Computed values

- Si₃H₈* → SiH₃SiH₂* + SiH₃* on C54-TiSi₂(111) (Si-terminated) with 1.7 C₆H₆/nm² preadsorbed, periodic surface cell of 1.82 square nanometres: optB88-vdW//rev-vdW-DF2 (remark: not checked against measurements; a pose with a barely broken bond is lower; an adsorbed state may be short-lived; it may split as it lands) reaction energy (each species adsorbed separately) -0.46 eV
- tetragonal (P42/nmc) ZrO2 with Si on 3.12% of the cation sites and Sn on 3.12% of the cation sites, stress-free, one quasi-random Zr30SiSnO64 cell: HSE06 on r2SCAN+rVV10 geometries (remark: not checked against measurements) calculated band gap (counting any defect levels) 5.62 eV
- rutile (TiO₂), Os substitutional on Ti, charge -1, spin 1/2, about C2h symmetry, nucleus: O with 2 Ti at 1.89 to 1.95 Å and 1 Os at 2.02 Å, 2.02 Å from the atom with the most spin, mean of 2 alike: r2SCAN on HSE06 geometries quadrupole coupling eQVzz/h of ¹⁷O -3.44 MHz, net spin on the atom (in its Voronoi cell) 0.051 electrons
- amorphous indium zinc oxide with an atomic In:Zn ratio of 5:1, In atom (bonded to 5 O; 2.87 Å from the defect) at an O vacancy holding two H (charge 0; as two H on metals; the missing O was bonded to 3 In; nearest metals In at 2.0 Å, In at 2.3 Å, In at 2.5 Å, Zn at 2.9 Å and In at 3.4 Å): r2SCAN meta-GGA (remark: not checked against measurements; a learned potential made the glass; with the core hole its sign may differ) initial-state In 1s binding-energy shift (relative to its element's mean in the defect-free film) 0.24 eV, initial-state In 1s binding-energy shift (relative to the same atom without the defect) -0.03 eV
- hydrolytic ring opening of the silicon nitride model cluster Si(NH₂)₂NH(SiH₂NH) at the Si–N bond of Si(NH₂)₂-NH with H₃PO₄ assistance in aqueous solution, 3 additional explicit water molecules, 1 M etchant, associative mechanism: PBE0-D3(BJ)/SMD//B3LYP-D4 (remark: this method missed its lab check) Gibbs energy of the reactant complex relative to the separated reactants (25 °C) -14.0 kJ/mol, Gibbs energy of the first transition state relative to the separated reactants (Si-O forms, 25 °C) 1.3 kJ/mol, Gibbs energy of the first intermediate relative to the separated reactants (adduct, 25 °C) -10.0 kJ/mol, Gibbs energy of the second intermediate relative to the separated reactants (adduct, 25 °C) -42.3 kJ/mol, Gibbs energy of the third transition state relative to the separated reactants (H transfer, 25 °C) -41.4 kJ/mol, Gibbs energy of the third intermediate relative to the separated reactants (adduct, 25 °C) -62.8 kJ/mol
- SiH(CH₃)₃* to SiH(CH₃)₂* + CH₃* conversion on an acac-precovered Ru(0001) surface (2.5 acac per nm²), 1.59 nm² cell, acac: acetylacetonate: r2SCAN+rVV10//rev-vdW-DF2 (remark: the same calculation in rev-vdW-DF2 missed its lab check on clean surfaces' barriers; the saddle has no imaginary mode on a rigid slab; DFT didn't follow the whole path; an earlier saddle may be higher) activation barrier from the adsorbed reactant 0.49 eV
- zinc blende AlAs (F-43m, #216), Sn substitutional on Al, defect charge of +1: r2SCAN meta-GGA Bader charge of As (mean over 4 atoms 2.6 Å from the defect's centre) -1.57 e, Bader charge of Al (mean over 11 atoms 4.1 Å from the defect's centre) 1.99 e
- bixbyite In₂O₃ (Ia-3, #206), Zn-Mg pair (Zn_In–Mg_In), charge -1, spin 1/2, on the In site with 6 O at a mean 2.18 Å and the In site with 6 O at a mean 2.19 Å, about C1 symmetry, nucleus: O with 4 In at 2.15 to 2.25 Å, 2.71 Å from the atom with the most spin: DD-PBE0 on HSE06 geometries (remark: this charge is never the stable one) isotropic ¹⁷O hyperfine coupling a -7.83 MHz, axial ¹⁷O hyperfine coupling b (A∥ = a + 2b) -9.62 MHz, quadrupole coupling eQVzz/h of ¹⁷O -1.07 MHz, net spin on the atom (in its Voronoi cell) 0.051 electrons
- amorphous phase of In-Ga-Zn-O with 4:1:1 cation stoichiometry, O atom (bonded to 2 In, 1 Ga and 1 Zn at 1.96 to 2.21 Å), quenched structure 6, no defects: r2SCAN with semicore states (remark: such values missed their lab check; a learned potential made the glass) quadrupole coupling C_Q of ¹⁷O -1.12 MHz
- vapor-phase HI addition to VOCl₃ producing V(OH)Cl₃I: ωB97X-D3(BJ) Hirshfeld charge on the V in the first reactant 0.45 e, H-I distance (reacting bond in the second reactant) 1.61 Å, H-I Mayer bond order (reacting bond in the second reactant) 0.99
- interstitial O near the SiO₂/4H-SiC interfaces on both polar faces, 0.7 Å into the amorphous SiO2 from interface 1, the Si face, (0001), of 4H-SiC against SiO2, bonded to 1 C + 1 Si at charge +2, bonded to 1 Si at charge -2: HSE06 hybrid DFT (remark: one site in one model; this method missed its lab check; includes rebonding) mass-weighted displacement ΔQ between the charge states (+2/0) 5.8 amu^½ Å
- otherwise bare Ge(001)-(2×1), reaction Al(CH3)2* → AlCH3* + CH3* (decomposition of an adsorbed fragment; the group's CH3 moves to a surface Ge atom that is three or more bonds from its site, and its Al atom bonds to a surface Ge atom that is bonded to its site) at neighbouring atoms of two dimers in one row (Ge-Al(CH3)2 and Ge-CH3), 2.56 nm² simulation cell: HSE06-D3(BJ)//r2SCAN+rVV10 (remark: r2SCAN+rVV10 missed its lab check on barriers; a higher saddle may lie on the way; may be too high, as neighbouring dimers tilt alike at a saddle; the surface rearranged as it relaxed) activation barrier (from an intermediate) 0.74 eV, reverse barrier (from an intermediate) 0.83 eV